Calculated properties

(11-23)[1-100] symmetric tilt GB in hcp Ti by r²SCAN (remark: may depend on the cell's size) → shortest Ti-Ti contact 2.64 Å